Within DFT-PBEsol, silicon(IV) oxide in P21, no. 4 is found to have a shortest distance from Si to its first shell of neighbours of 1.609 Å and a longest distance from Si to its first shell of neighbours of 1.620 Å.
ordered Ge0.625Si0.375 in Pm, no. 6 was studied in DFT (r2SCAN), where its shortest distance from Si to its first shell of neighbours equals 2.386 Å and its longest distance from Si to its first shell of neighbours equals 2.418 Å.
HfVSi2O7 in C2 was studied in hybrid DFT (HSE06), where its shortest distance from Si to its first shell of neighbours equals 1.601 Å and its longest distance from Si to its first shell of neighbours equals 1.634 Å.
Within DFT (r2SCAN), MoTiSiGe3 in C2, no. 5 is found to have a shortest distance from Si to its first shell of neighbours of 2.535 Å and a longest distance from Si to its first shell of neighbours of 3.339 Å.
Within DFT (r2SCAN), SnSi4Ge2C in Pm, no. 6 is found to have a shortest distance from Si to its first shell of neighbours of 1.887 Å and a longest distance from Si to its first shell of neighbours of 2.541 Å.
Cu2CdSiS2Te2 in C2 was studied in hybrid DFT (HSE06), where its shortest distance from Si to its first shell of neighbours equals 2.162 Å and its longest distance from Si to its first shell of neighbours equals 2.162 Å.
Within DFT (r2SCAN), elemental silicon in C2/m, no. 12 is found to have a shortest distance from Si to its first shell of neighbours of 2.315 Å and a longest distance from Si to its first shell of neighbours of 2.414 Å.